DFT results

Compound  Symmetry  Case  measured  Theory  Result
beta-BaHfP2O8  -  biaxially strained by +1.5% in the (0001) plane, cell otherwise fixed  -  revPBE0  calculated direct band gap 6.983 eV
InP  -  [110] axis strained uniaxially by +2.4%  unstrained InP (F-43m): band gap 1.42 eV  OFR2  calculated direct band gap 0.613 eV
CaGeIn4O8  R3m, no. 160  -  -  HSE06 hybrid DFT  calculated direct band gap 2.715 eV
Al2S2Se  Immm, no. 71  -  -  revM06  calculated direct band gap 3.895 eV
4H-SiC  P63mc  -1.2% biaxial strain in the (0001) plane  unstrained SiC (3C, F-43m): smallest direct gap 5.8 eV (X5v-X1c critical point transition, assigned with band calculation, reflectivity)  GFN1-xTB (tight binding)  calculated direct band gap 3.087 eV
MgO  -  [111] axis strained uniaxially by +1.5%  unstrained MgO (Fm-3m): band gap 7.8 eV (direct)  HLE17  calculated direct band gap 5.486 eV
Sr4SnTe5  I4/mmm, no. 139  [001] axis strained uniaxially by -0.75%  -  DD-RSH-CAM  calculated direct band gap 1.220 eV
Ga3AlP4  R3m, no. 160  -  -  HSEsol  calculated direct band gap 2.596 eV
Ca2LaTaO6  R-3, no. 148  -  -  r²SCAN-L  calculated direct band gap 4.180 eV
Ba4N2HI  R-3m, no. 166  [0001] axis strained uniaxially by +0.75%  -  HSE06 hybrid DFT  calculated direct band gap 2.087 eV
ScAsO3  R3m, no. 160  -  -  DFT-LDA  calculated direct band gap 4.382 eV
LaYCu2S4  P-3m1, no. 164  (11-20) biaxial strain, ε = +1.5%  -  DFT (PBEsol)  calculated direct band gap 1.952 eV
SrLa2SnO6  R-3, no. 148  [11-20] axis strained uniaxially by -3%  -  WC  calculated direct band gap 4.060 eV
K2PdH6  Fm-3m, no. 225  -  -  HSE06 hybrid DFT  calculated direct band gap 4.534 eV
Lu4Al3N7  R3m, no. 160  -  -  HSE06 hybrid DFT  calculated direct band gap 2.089 eV; harmonic mean of the directional hole effective masses 0.380 m₀
8H-ZnS  P63mc  -3.6% biaxial strain in the (10-10) plane  unstrained ZnS (8H, P63mc): band gap 3.83 eV  HISS  calculated direct band gap 3.996 eV; strain energy Es 24.06 meV/atom; ⟨σ∥⟩ (tension positive) -5.567 GPa